Calculated properties

Compound  Symmetry  Case  Theory  Result
Sr<sub>2</sub>AgO<sub>2</sub>Br (11-20)  R-3m, No. 166  6.0 Å film  HSE12s  calculated band-gap energy 3.2 eV
Ti<sub>4</sub>CdCu  Cmmm, No. 65  -  PET-MAD-S 1.6 (machine-learned potential)  V/N 17 Å³ per atom